Relaxed structures from a DFT study of MgZnO2 (Pmc21) with W on 12.5% of the Zn sites (2.6×10²¹ cm⁻³); ordered alloy, periodic array of neutral dopants, at the undoped r2SCAN lattice

They can include metastable forms, forms that only their symmetry keeps from distorting, and reference structures, such as a clean host or a free molecule. Many lattices were held, and may come from another functional.

A doped cell (8 Mg, 16 O, 1 W and 7 Zn atoms, net moment 3.8 μB), relaxed in r2SCAN on the undoped crystal's lattice:
32
Lattice="0 -5.614 5.1527 0 5.614 5.1527 -6.5291 0 -5.1527" pbc="T T T"
Mg -6.511 -0.996 -2.52
O -6.454 0.885 -1.984
O -4.897 -1.93 -1.936
Mg -6.513 0.967 -0.01
Mg -3.281 0.967 -0.01
Zn -4.897 -1.899 0.056
Zn -4.897 3.796 0.166
O -4.897 -3.958 0.533
O -3.255 -0.89 0.554
O -1.644 1.837 0.559
O -4.897 1.879 0.58
Zn -1.709 -3.721 2.544
W -4.897 -3.388 2.472
Mg -3.2 -0.932 2.523
Zn -1.556 1.893 2.544
Zn -4.897 1.814 2.596
Mg -3.282 4.618 2.633
O -3.207 0.929 3.141
O -3.34 -4.729 3.168
O -1.624 -1.861 3.188
O -1.641 3.753 3.188
O -4.897 -1.604 3.322
Mg -0.067 -4.734 5.107
Mg -3.198 0.88 5.107
Zn -1.622 -1.895 5.164
Zn -1.643 3.719 5.164
O -0.009 -0.89 5.707
O -1.621 1.837 5.712
O -3.228 -0.942 5.82
O -0.037 4.672 5.82
Mg -0.065 -0.932 7.675
O -0.057 0.929 8.294

A doped cell (8 Mg, 16 O, 1 W and 7 Zn atoms, net moment 2 μB), relaxed in r2SCAN on the undoped crystal's lattice:
32
Lattice="0 -5.614 5.1527 0 5.614 5.1527 -6.5291 0 -5.1527" pbc="T T T"
Mg -6.503 -1.123 -2.667
W -5.28 1.702 -2.478
O -4.888 -1.979 -1.988
O -5.968 0.36 -1.469
Mg -3.319 0.945 -0.055
Zn -4.963 -1.77 -0.019
Zn -4.883 3.729 -0.028
O -3.304 -0.889 0.589
O -4.88 1.893 0.636
O -4.867 -3.655 0.683
Zn -1.424 1.969 2.429
Mg -3.216 -0.914 2.541
Mg -3.349 4.659 2.522
Zn -4.777 1.792 2.619
Zn -1.621 -3.754 2.686
O -3.328 -4.662 3.096
O -4.842 -1.937 3.06
O -1.627 -1.846 3.139
O -6.47 0.885 3.188
O -3.109 0.943 3.173
O -1.772 3.832 3.194
Zn -1.655 -1.814 5.135
Mg -3.226 1.017 5.146
Zn -1.697 3.723 5.135
Mg -0.03 -4.623 5.194
O -1.727 -3.712 5.514
Mg 0 0.909 5.488
O -3.316 -0.865 5.7
O -0.001 4.671 5.671
O -1.626 1.882 5.829
O -0.06 -0.983 5.911
Mg -0.06 -1.035 7.851

A doped cell (8 Mg, 16 O, 1 W and 7 Zn atoms, net moment 2 μB), relaxed in r2SCAN on the undoped crystal's lattice:
32
Lattice="0 -5.614 5.1527 0 5.614 5.1527 -6.5291 0 -5.1527" pbc="T T T"
Mg -6.522 -0.953 -2.621
W -4.897 1.645 -2.315
O -4.897 -0.632 -1.604
O -4.897 1.722 -0.244
Mg -3.193 0.778 -0.144
Mg -6.506 -4.687 0.055
Zn -4.897 -1.77 0.109
O -1.68 1.796 0.524
O -6.495 4.645 0.558
O -4.897 -3.72 0.654
O -3.167 -0.971 0.681
Zn -4.897 3.447 0.675
Zn -1.36 -3.685 2.478
Zn -1.905 1.929 2.478
Mg -3.271 4.661 2.532
Mg -3.244 -0.999 2.631
Zn -4.897 1.97 2.646
O -4.897 -2.055 2.829
O -3.02 -4.607 2.998
O -0.244 1.007 2.998
O -1.577 -1.862 3.172
O -6.438 0.855 3.241
O -3.356 0.855 3.241
O -1.688 3.752 3.172
Mg -0.071 0.778 5.009
Zn -1.669 -1.935 5.15
Zn -1.595 3.679 5.15
Mg -3.287 0.927 5.208
O -3.299 -0.969 5.711
O -1.584 1.796 5.677
O -0.098 -0.971 5.834
Mg -0.02 -0.999 7.783

A doped cell (8 Mg, 16 O, 1 W and 7 Zn atoms, net moment 2 μB), relaxed in r2SCAN on the undoped crystal's lattice:
32
Lattice="0 -5.614 5.1527 0 5.614 5.1527 -6.5291 0 -5.1527" pbc="T T T"
Mg -6.398 -0.879 -2.582
O -6.52 1.042 -2.113
O -4.896 -2.026 -2.004
O -4.076 0.418 -1.591
Zn -4.802 -1.775 -0.077
Mg -6.405 0.945 -0.126
Mg -3.269 0.92 0.131
Zn -4.864 3.777 0.112
O -4.874 -3.8 0.614
O -6.427 -0.907 0.603
O -4.873 1.907 0.612
O -1.666 1.9 0.599
O -6.469 4.758 0.592
O -3.183 -0.956 0.666
W -4.546 -3.667 2.535
Zn -1.843 -3.596 2.46
Mg -3.157 -1.004 2.622
Zn -5.006 1.755 2.58
Zn -1.677 1.884 2.601
Mg -3.286 4.541 2.575
O -4.915 -1.855 3.205
O -1.461 -1.711 3.21
O -3.313 0.882 3.169
O -1.63 3.78 3.16
Mg -0.066 -4.619 5.134
Zn -1.564 -1.85 5.142
Mg -3.137 0.972 5.133
Zn -1.55 3.755 5.156
O -1.474 1.87 5.567
O -3.221 -0.889 5.771
Mg -0.05 -0.897 7.713
O -0.164 0.952 8.324
